Simulation summary

monoclinic OsRbCsO2F4 (Cm) by PBEsol (remark: doubtful) -> mean electronic dielectric constant ε∞ 2.709, directionally averaged long-wavelength refractive index 1.646
monoclinic La4C4SO3 (Cm) by r2SCAN+D3(BJ) -> mean electronic dielectric constant ε∞ 4.589, directionally averaged long-wavelength refractive index 2.142
tetragonal B2PAs (I-42d), ε_[110] = -3%, uniaxial by EV93 (remark: doubtful) -> mean electronic dielectric constant ε∞ 9.406, directionally averaged long-wavelength refractive index 3.067
tetragonal InCuZnMgS4 (I-4), +2.25% shear, axes [001] and [110] by PBEsol (remark: doubtful) -> mean electronic dielectric constant ε∞ 7.014, directionally averaged long-wavelength refractive index 2.648
orthorhombic AlNa3P2 (Ibam) by r2SCAN -> mean electronic dielectric constant ε∞ 5.687, directionally averaged long-wavelength refractive index 2.385
orthorhombic Cd3Be2Se2Te3 (Imm2), 2 GPa by r2SCAN+D4 -> mean electronic dielectric constant ε∞ 6.969, directionally averaged long-wavelength refractive index 2.640
cubic CoTaGe (F-43m) by PBEsol -> mean electronic dielectric constant ε∞ 20.00, directionally averaged long-wavelength refractive index 4.472, extraordinary minus ordinary refractive index 0.000
orthorhombic Ca2TeF2 (Fmmm) by PBEsol (remark: doubtful: it relaxed to a cell whose proportions differ from the given one's by over 8%) -> mean electronic dielectric constant ε∞ 5.146, directionally averaged long-wavelength refractive index 2.268
orthorhombic zinc antimony nitride (Zn2SbN3) (Cmc21), using the Zn2PN3 cell parameters by PBEsol (remark: doubtful) -> mean electronic dielectric constant ε∞ 7.548, directionally averaged long-wavelength refractive index 2.747
rhombohedral Ta2Ba3O8 (R-3m) by r2SCAN+D3(BJ) -> mean electronic dielectric constant ε∞ 3.460, directionally averaged long-wavelength refractive index 1.860, extraordinary minus ordinary refractive index 0.031
trigonal ZnCdMg2O4 (P3m1) by PBEsol (remark: doubtful) -> mean electronic dielectric constant ε∞ 4.285, κl,avg (300 K) 18.38 W/m-K, κL perpendicular to c at 300 K 23.89 W/m-K, c-axis phonon thermal conductivity κph at T = 300 K 7.362 W/m-K, directionally averaged lattice thermal conductivity at 300 K without isotope scattering 19.47 W/m-K, directionally averaged long-wavelength refractive index 2.070
monoclinic ZnSiPSb (Cc) by r2SCAN (remark: doubtful) -> mean electronic dielectric constant ε∞ 12.24, directionally averaged long-wavelength refractive index 3.499